Calculated properties

Ta3YN6 [P21/m, no. 11], interstitial nickel atom by the study of a defect (r²SCAN, against HSE06's band edges) -> defect's formation energy in mid-gap, under the growth that favours it 1.18 eV, interstitial's formation energy in mid-gap, from its element 1.18 eV
V2O5 [C2/m], Ge on V's site by the study of a defect (r²SCAN+rVV10, against HSE06's band edges) -> defect's formation energy in mid-gap, under the growth that favours it 2.32 eV
pyrite-type SiN2, aluminum at the silicon position by the study of a defect (r²SCAN, against HSE06's band edges, with one trapped carrier's self-interaction removed) -> defect's formation energy in mid-gap, under the growth that favours it -1.05 eV
SnCdCu2Se2S2 [C2, no. 5], interstitial hydrogen atom by the study of a defect (r²SCAN, against HSE06's band edges) -> defect's formation energy in mid-gap, under the growth that favours it 1.32 eV
Mg2C3 [Pnnm], interstitial Cd by the study of a defect (r²SCAN, against HSE06's band edges) -> defect's formation energy in mid-gap, under the growth that favours it 3.87 eV, interstitial's formation energy in mid-gap, from its element 3.57 eV
In4As3P [Pmm2], interstitial Li by the study of a defect (r²SCAN+rVV10, against HSE06's band edges) -> defect's formation energy in mid-gap, under the growth that favours it -0.19 eV, interstitial's formation energy in mid-gap, from its element -1.12 eV
GeSiO4 [P3121, no. 152], gallium at the silicon position by the study of a defect (r²SCAN, against HSE06's band edges, with one trapped carrier's self-interaction removed) -> defect's formation energy in mid-gap, under the growth that favours it 1.23 eV
4H-SiC [P63mc], Au on Si's site by the study of a defect (r²SCAN, against HSE06's band edges) -> defect's formation energy in mid-gap, under the growth that favours it 5.94 eV, defect's formation energy in mid-gap on its cheapest site, under the growth that favours it 5.94 eV